Simulation summary

LDA gives MgAg3 in P63/mmc (on the lattice of PdAg3) a density of states within about 0.2 eV of the Fermi level of 0.256 states/eV per atom.

PBEsol gives Ta2IrAl3 in P63/mmc a bulk modulus of 199 GPa.

r2SCAN predicts that Rb2I2BrCl in Cm (1 + 1 superlattice) has a mean distance from Cl to its 6 nearest neighbours of 3.331 Å and a mean distance from Br to its 6 nearest neighbours of 3.358 Å.

PBEsol gives Ba3PtAu2As3 in R32 a volume of 26.2 Å³ per atom.

HSE06 gives IrIn2 in I4/mcm (remark: doubtful) a density of states within about 0.2 eV of the Fermi level of 0.475 states/eV per atom.

HSE06 gives Ti2ZrNi4Sb4 in I-42m (+1.5% shear strain between [100] and [001]) a mean distance to the nearest neighbour of 2.513 Å, a shortest distance from Zr to its first shell of neighbours of 2.545 Å and a longest distance from Zr to its first shell of neighbours of 2.562 Å.

GFN1-xTB (tight binding) gives Ge4Si3C in Pm (remark: doubtful: it relaxed to a cell whose proportions differ from the given one's by over 8%) a volume of 20.5 Å³ per atom.

r²SCAN-L predicts that Mg6Se5O in P31m has a volume of 22.8 Å³ per atom.